Q: What does WC give for BaHfP2 [R-3m, rhombohedral]?
A: The average DOS within approximately ±0.2 eV of the Fermi level is 0.188 states/eV per atom and the mean Fermi velocity ⟨vF⟩ is 5.322 10⁵ m/s.

Q: What does PBEsol give for Pd2NiIn4 [R-3m, rhombohedral]?
A: The average DOS within approximately ±0.2 eV of the Fermi level is 0.494 states/eV per atom.